Calculated properties

Formula	Symmetry	Case	Theory	Remark	Surface energy [J/m²]	measured
ferric oxyhydroxide (FeO(OH))	R3m	(01-12)-oriented surface	r2SCAN+rVV10	may be polar	0.97	FeO(OH) (lepidocrocite (γ), Cmcm): mean surface energy = 0.62 J/m² (surface enthalpy, unhydrated surface)
K4Zn2Sn12Ge9	P42/mmc	(111) surface	DFT (r2SCAN)	may be polar	0.61	-
HgGeSe	P21/m	(10-1)-oriented surface	r2SCAN+rVV10	-	0.38	-
PbHfO3	Pbam	(011) surface	DFT (r2SCAN)	-	1.09	-
Na2MgMnF6	P21/c	(001)-oriented surface	r2SCAN+U	-	0.60	-
NiAs-type iron mononitride	P63/mmc	(21-30)-oriented surface	DFT (r2SCAN)	perhaps lowered by a distortion	1.42	-
LiPd2Ga	P4/mmm	(111)-oriented surface	DFT (r2SCAN)	-	1.18	-
TaMo8Fe	P4/m	(101)-oriented surface	DFT (r2SCAN)	-	3.22	-
Ti2TaGaH	P4/mmm	(112)-oriented surface	DFT (r2SCAN)	-	2.12	-
AgSi2P3	Cmc21	(010) surface	DFT (r2SCAN)	-	0.67	-
Bi8Zr3Ti5O28	P1	(100)-oriented surface	DFT (r2SCAN)	-	0.70	-
Bi2Sb	P-3m1	(01-12)-oriented surface	r2SCAN+rVV10	-	0.46	-